RuH₂(PF₃)₄ → SiCl₄ → H₂ thermal ALD cycle for RuSi on the Ru/Si-terminated RuSi(110) substrate (CsCl structure type), doses: 10 Pa for 2 s then 100 Pa for 10 s then 100 Pa for 10 s, with 5 s purges by a mean-field microkinetic model on r2SCAN+rVV10//rev-vdW-DF2 (worse than guessing on published processes) (remark: this model missed its lab check; growth from the precursor alone may be false; unlimited, CVD-like growth from an endless supply of gas, with solid RuP favoured; not yet steady) -> net Ru deposition per ALD cycle at 300 °C 1.3 atoms/nm², net Si deposition per ALD cycle at 300 °C 1.1 atoms/nm²
thermal ALD of Ru on Ru(0001) from [RuCl2(CO)3]2, then chd, doses: 10 Pa for 2 s then 100 Pa for 10 s, with 5 s purges, chd: 1,3-cyclohexadiene by a mean-field microkinetic model on r2SCAN+rVV10//rev-vdW-DF2 (worse than guessing on published processes) (remark: this model missed its lab check; the model has no sink for the precursor's carbon, so any that stays limits growth; no growth of Ru; that may be false, as this functional puts deposition too far uphill) -> net Ru deposition per ALD cycle at 100 °C 0.00 atoms/nm², net Ru deposition per ALD cycle at 200 °C 0.00 atoms/nm², net Ru deposition per ALD cycle at 300 °C 0.039 atoms/nm²